First-principles data

rev-vdW-DF2//r2SCAN+rVV10 predicts that MoO2Cl2 adsorbed on a full inhibitor layer of methanesulfonic acid (bound by MeSO3H + OH* → CH3SO3* + H2O; 3.4 per nm²), less one molecule per cell, on amorphous SiO2 with 4.1×10¹⁴ OH/cm² (1.45 nm² surface unit cell) (remark: not checked against measurements; one patch of a glass that a learned potential made; the slab has a lower form) has a molecular adsorption energy (negative if bound) of -0.59 eV.